crystal & space group & system & method & DOS within ~0.2 eV of EF [states/eV per atom] & mean carrier speed at the Fermi energy [10⁵ m/s] & energy relative to the unstrained structure [meV/atom] & stress along the uniaxial loading direction (positive for tension) [GPa] \\
\hline
NbPt₂ & Immm & +2% uniaxial deformation along [010] & PBEsol & 0.527 & 6.399 & 4.536 & 4.751 \\